DFT results

Calculations on monoclinic La<sub>4</sub>B<sub>4</sub>Br<sub>5</sub> (C2/m) with r²SCAN+rVV10 yield a width of hyperbolic range of 0.82 eV and a mean interband ε2 from 800 to 2500 nm of 4.2. With HSE06, we obtain for monoclinic TaAmF<sub>7</sub> (P2<sub>1</sub>/m) a calculated least direct gap of 1.23 eV. With r2SCAN, we obtain for tetragonal Au<sub>2</sub>Pd<sub>9</sub>Fe (P4/mmm) a states at the Fermi level of 0.89 per eV per atom. Calculations on Tl2U2O7 (C2/m) with r2SCAN yield a hole mass (at 25° from [101]) of 1.5 m_e, a hole mass (along b) of 2.0 m_e and a hole mass (at 16° from [10−1]) of 2.3 m_e. With r2SCAN, we obtain for tetragonal NiCaAs<sub>2</sub> (I-4m2) an interband ε2 (3 eV) of 8.9 and an interband ε2 (5 eV) of 7.7. Calculations on CuPt3O6 (Cmmm) with r²SCAN+U yield a permittivity at 633 nm (ε1) of 12 and a permittivity at 633 nm (ε2) of 8.7. Calculations on hexagonal Al<sub>3</sub>Cu<sub>2</sub>Ca (P6/mmm) with r2SCAN yield a states at the Fermi level per eV per atom of its element (Ca 3d) of 0.29, a states at the Fermi level per eV per atom of its element (Cu 3d) of 0.069 and a states at the Fermi level per eV per atom of its element (Al 3p) of 0.27. With r2SCAN, we obtain for orthorhombic V<sub>2</sub>Nb<sub>3</sub>B<sub>6</sub> (Cmmm) an interband ε2 (0.5 eV) of 69, an interband ε2 (0.75 eV) of 43, an interband ε2 (1 eV) of 34, an interband ε2 (1.25 eV) of 34, an interband ε2 (1.5 eV) of 26 and an interband ε2 (2 eV) of 21. With r2SCAN, we obtain for orthorhombic Zn<sub>2</sub>IrMgLa (Imm2) (remark: metallic, and in good metals electrons carry most of the heat) a bulk over shear modulus of 2.38, a longitudinal sound speed of 3.82 km/s, a transverse sound speed of 1.98 km/s, a mean sound speed of 2.22 km/s, a Debye temperature of 243 K and a minimum lattice thermal conductivity of 0.58 W/(m K). With r2SCAN, we obtain for orthorhombic Al<sub>3</sub>Ga<sub>8</sub>Sr<sub>3</sub> (Immm) an electrons per atom (filled shells, Ga 4s) of 1.2, a band centre from the Fermi level (filled shells, Ga 4s) of -6.41 eV, an electrons per atom (filled shells, Ga 4p) of 2.3, a band centre from the Fermi level (filled shells, Ga 4p) of -3.16 eV, an electrons per atom (filled shells, Al 3p) of 2.1 and a band centre from the Fermi level (filled shells, Al 3p) of -3.46 eV. Calculations on monoclinic AgPd<sub>8</sub>Ni<sub>2</sub> (C2/m) with r2SCAN yield a formation energy of -0.01 eV/atom. With r²SCAN+rVV10 shifted to the HSE06 gap, we obtain for C13H15ClO (P-1) a refractive index at 589 nm (at 23° from b) of 1.56, a refractive index at 589 nm (at 33° from a) of 1.79 and a refractive index at 589 nm (at 59° from c) of 2.20.